Calculated properties

- ordered In$_{0.5}$Al$_{0.5}$P [P$\bar{4}$m2], interstitial silicon atom: HSE (remark: the guest may have taken a host atom's site) distance from the Si atom to its nearest neighbour, P (charge +4) 2.26 Å
- ordered In$_{0.25}$Al$_{0.75}$P [P$\bar{4}$3m], interstitial silicon atom, ordered alloy: DD-RSH-CAM (remark: the guest may have taken a host atom's site) distance from the Si atom to its nearest neighbour, P (charge +4) 2.25 Å, distance from the Si atom to its nearest neighbour, P (charge 0) 2.27 Å